Compound  Symmetry  Case  Functional  Remark  Result
MgNZr3  #47  -  r2SCAN+rVV10  -  electronic DOS in a window of about ±0.2 eV centered on the Fermi energy 0.499 states/eV per atom
Al5Cd  #2  -  hybrid DFT (HSE06)  doubtful: the cells may differ in a second way, such as a distortion that only some of them made, so their differences needn't come from the stated change  electronic DOS in a window of about ±0.2 eV centered on the Fermi energy 0.326 states/eV per atom
Al3As5Sb2  #119  at 3 GPa  SCAN  -  electronic DOS in a window of about ±0.2 eV centered on the Fermi energy 0.161 states/eV per atom
Ag2As3CuSr3  #155  -3% (10-10) biaxial strain  HSE12s  -  electronic DOS in a window of about ±0.2 eV centered on the Fermi energy 0.051 states/eV per atom; energy relative to the unstrained structure 16.64 meV per atom; direction-averaged in-plane stress σip (positive for tension) -3.820 GPa
WRu3Si4  R3  +2.25% shear strain between [11-20] and [1-100]  DFT (PBEsol)  -  electronic DOS in a window of about ±0.2 eV centered on the Fermi energy 0.572 states/eV per atom; energy relative to the unstrained structure 2.542 meV per atom; shear stress 2.709 GPa
B19 TiPt  Pmma  +2.25% shear strain between [100] and [010]  BEEF-vdW  -  electronic DOS in a window of about ±0.2 eV centered on the Fermi energy 1.097 states/eV per atom; ⟨vF⟩ 3.183 10⁵ m/s; energy relative to the unstrained structure 1.621 meV per atom; shear stress 1.432 GPa
Ta2RhSi2  P4/mbm  -  WC  -  electronic DOS in a window of about ±0.2 eV centered on the Fermi energy 0.595 states/eV per atom
Hf2S2Se4V  #156  in the Hf2ZrS2Se4 lattice  vdW-DF-cx  -  electronic DOS in a window of about ±0.2 eV centered on the Fermi energy 0.454 states/eV per atom; degree of spin polarisation around EF 83.67 %; maximum spin magnetic moment on a single atom 1.480 μB
Co4Cr3Ge2  #164  -  DFT-LDA  -  electronic DOS in a window of about ±0.2 eV centered on the Fermi energy 1.111 states/eV per atom; degree of spin polarisation around EF 13.10 %; maximum spin magnetic moment on a single atom 2.007 μB
RhW  #51  -1.2% (010) biaxial strain  DFT (r2SCAN)  -  electronic DOS in a window of about ±0.2 eV centered on the Fermi energy 0.683 states/eV per atom; ⟨vF⟩ 5.467 10⁵ m/s; direction-averaged in-plane stress σip (positive for tension) -8.324 GPa
NiAs-type beryllium telluride  -  -  hybrid DFT (HSE06)  -  electronic DOS in a window of about ±0.2 eV centered on the Fermi energy 0.092 states/eV per atom
MgCu4In  F-43m  on the lattice of YCu4In  revTPSS  -  electronic DOS in a window of about ±0.2 eV centered on the Fermi energy 0.473 states/eV per atom
TaW5  Cmmm  -2.4% uniaxial strain along [001]  HISS  -  electronic DOS in a window of about ±0.2 eV centered on the Fermi energy 0.215 states/eV per atom; energy relative to the unstrained structure 11.88 meV per atom; axial stress under uniaxial loading (tensile positive) -10.13 GPa
C3Hf2V2  #139  -  DFT (r2SCAN)  -  electronic DOS in a window of about ±0.2 eV centered on the Fermi energy 0.694 states/eV per atom
MoRu2Zr3  #123  -  LAK  -  electronic DOS in a window of about ±0.2 eV centered on the Fermi energy 0.649 states/eV per atom
CdPt2SrZn  #119  in the SrPt2ZnIn lattice  DFT (r2SCAN)  -  electronic DOS in a window of about ±0.2 eV centered on the Fermi energy 0.367 states/eV per atom; free-carrier plasma energy averaged over all directions 5.011 eV; basal-plane Drude plasma energy ħω_p 4.630 eV; ħω_p,c 5.698 eV; ρ0λ averaged over transport directions 16.00 10⁻¹⁶ Ω m²; basal-plane ρλ 19.01 10⁻¹⁶ Ω m²
Ca3Fe2O5  #71  -  r2SCAN-L  -  electronic DOS in a window of about ±0.2 eV centered on the Fermi energy 0.416 states/eV per atom; degree of spin polarisation around EF -51.96 %; maximum spin magnetic moment on a single atom 2.964 μB
ZrTe4  P4/mcc  -  DFT (r2SCAN)  -  electronic DOS in a window of about ±0.2 eV centered on the Fermi energy 0.197 states/eV per atom; VRH shear modulus G 23.08 GPa; polycrystalline Young's modulus (Hill) 54.23 GPa; elastic stiffness c11 73.82 GPa; elastic stiffness c12 14.74 GPa; elastic stiffness c13 2.19 GPa
Sc3Si  Pm-3m  -  DFT (r2SCAN)  -  electronic DOS in a window of about ±0.2 eV centered on the Fermi energy 1.692 states/eV per atom; ⟨vF⟩ 2.274 10⁵ m/s; free-carrier plasma energy averaged over all directions 4.157 eV; ρ0λ averaged over transport directions 8.757 10⁻¹⁶ Ω m²
Se6Sn2Ti  #12  -  optB86b-vdW  -  electronic DOS in a window of about ±0.2 eV centered on the Fermi energy 0.324 states/eV per atom
Zn3Si  P63/mmc  -  r2SCAN+SOC  -  electronic DOS in a window of about ±0.2 eV centered on the Fermi energy 0.351 states/eV per atom
CNSi2Zr4  #164  -  HISS  -  electronic DOS in a window of about ±0.2 eV centered on the Fermi energy 0.294 states/eV per atom
GaPd5Y  #123  in the YPd5Si lattice  r2SCAN+rVV10  -  electronic DOS in a window of about ±0.2 eV centered on the Fermi energy 0.324 states/eV per atom
TaMoW6  Cmmm  -  DFT (PBEsol)  -  electronic DOS in a window of about ±0.2 eV centered on the Fermi energy 0.426 states/eV per atom; VRH shear modulus G 147.8 GPa; polycrystalline Young's modulus (Hill) 381.7 GPa; polycrystalline Poisson's ratio ν (Hill average) 0.291; longitudinal sound velocity vl (polycrystalline) 5.268 km s⁻¹; transverse sound velocity vt of the polycrystalline aggregate 2.858 km s⁻¹